First-principles data

F atom transfer from adsorbed SiH3F to the Si-terminated NiSi2(111) surface, leaving SiH3* was studied in rev-vdW-DF2, where its TS F···Si distance (bond cleavage) equals 1.84 Å, its magnitude of the imaginary frequency at the transition state in the rigid-slab approximation equals 236 1/cm, its q_ads(TS), net Bader charge equals -0.31 e and its E_ZPE(TS) − E_ZPE(IS) equals -0.04 eV. Within rev-vdW-DF2, the decomposition SiHF* → SiH* + F* over Si-terminated PtSi(011), indexed with b < a < c is found to have a TS F···Si distance (bond cleavage) of 2.25 Å, a magnitude of the imaginary frequency at the transition state in the rigid-slab approximation of 109 1/cm, a q_ads(TS), net Bader charge of 0.19 e and an E_ZPE(TS) − E_ZPE(IS) of -0.04 eV. the reaction SiH2F* → SiH2* + F* on W(110) was studied in rev-vdW-DF2, where its TS F···Si distance (bond cleavage) equals 2.19 Å, its magnitude of the imaginary frequency at the transition state in the rigid-slab approximation equals 200 1/cm, its q_ads(TS), net Bader charge equals -0.79 e and its E_ZPE(TS) − E_ZPE(IS) equals -0.01 eV. SiF(ads) + H(ads) → HF(ads) + Si(ads) on Si-terminated tetragonal MoSi2(112) was studied in rev-vdW-DF2, where its TS F···Si distance (bond cleavage) equals 2.17 Å, its F–H distance in the transition state, forming bond equals 1.02 Å, its magnitude of the imaginary frequency at the transition state in the rigid-slab approximation equals 55 1/cm, its q_ads(TS), net Bader charge equals 0.24 e and its E_ZPE(TS) − E_ZPE(IS) equals -0.03 eV. the reaction SiH3F* → SiH3* + F* on Si-terminated C54-TiSi2(111) was studied in rev-vdW-DF2 (remark: the saddle has no imaginary mode on a rigid slab), where its TS F···Si distance (bond cleavage) equals 2.38 Å, its q_ads(TS), net Bader charge equals -0.92 e and its E_ZPE(TS) − E_ZPE(IS) equals -0.01 eV. SiCl2F2* → SiCl2F* + F* on the Si-terminated tetragonal WSi2(112) surface was studied in rev-vdW-DF2, where its TS F···Si distance (bond cleavage) equals 1.82 Å, its magnitude of the imaginary frequency at the transition state in the rigid-slab approximation equals 142 1/cm, its q_ads(TS), net Bader charge equals -0.61 e and its E_ZPE(TS) − E_ZPE(IS) equals -0.05 eV. F atom transfer from adsorbed SiFI to the Si-terminated Mo3Si(110) surface, leaving SiI* was studied in rev-vdW-DF2 (remark: a lower path, on which other bonds change too, may exist; the barrier may be too low, as DFT didn't follow the whole path), where its TS F···Si distance (bond cleavage) equals 2.14 Å, its magnitude of the imaginary frequency at the transition state in the rigid-slab approximation equals 116 1/cm, its q_ads(TS), net Bader charge equals -0.79 e and its E_ZPE(TS) − E_ZPE(IS) equals -0.03 eV. Within rev-vdW-DF2, the reaction SiH2F2* → SiH2F* + F* on Co/Si-terminated CoSi(100) (remark: it probably has a faster way to split) is found to have a TS F···Si distance (bond cleavage) of 2.30 Å, a magnitude of the imaginary frequency at the transition state in the rigid-slab approximation of 23 1/cm, a q_ads(TS), net Bader charge of -0.61 e and an E_ZPE(TS) − E_ZPE(IS) of -0.03 eV. the reaction SiF2* → SiF* + F* on Si-terminated CoSi2(111) was studied in rev-vdW-DF2, where its TS F···Si distance (bond cleavage) equals 2.41 Å, its magnitude of the imaginary frequency at the transition state in the rigid-slab approximation equals 117 1/cm, its q_ads(TS), net Bader charge equals -0.52 e and its E_ZPE(TS) − E_ZPE(IS) equals -0.03 eV. Within rev-vdW-DF2, F–Si bond cleavage in adsorbed SiF on Rh(211), leaving F* and Si* is found to have a TS F···Si distance (bond cleavage) of 2.51 Å, a magnitude of the imaginary frequency at the transition state in the rigid-slab approximation of 149 1/cm, a q_ads(TS), net Bader charge of 0.18 e and an E_ZPE(TS) − E_ZPE(IS) of -0.04 eV. Within rev-vdW-DF2, the reaction SiF* → F* + Si* on Ru/Si-terminated CsCl-type RuSi(110) is found to have a TS F···Si distance (bond cleavage) of 2.13 Å, a magnitude of the imaginary frequency at the transition state in the rigid-slab approximation of 25 1/cm, a q_ads(TS), net Bader charge of -0.19 e and an E_ZPE(TS) − E_ZPE(IS) of -0.03 eV. F atom transfer from adsorbed SiCl3F to the Si-terminated Mo5Si3(110) surface, leaving SiCl3* was studied in rev-vdW-DF2, where its TS F···Si distance (bond cleavage) equals 1.71 Å, its magnitude of the imaginary frequency at the transition state in the rigid-slab approximation equals 75 1/cm, its q_ads(TS), net Bader charge equals -0.35 e and its E_ZPE(TS) − E_ZPE(IS) equals -0.03 eV.